Calculations on RbK2GdF6 in C2/m with DFT-r2SCAN yield a Rb 4p PDOS per atom integrated over occupied states of 6.0, an occupied Rb 4p band centre relative to the VBM of -7.32 eV, a K 3p PDOS per atom integrated over occupied states of 6.0, an occupied K 3p band centre relative to the VBM of -10.41 eV, a Gd 5d PDOS per atom integrated over occupied states of 1.0 and an occupied Gd 5d band centre relative to the VBM of -1.99 eV.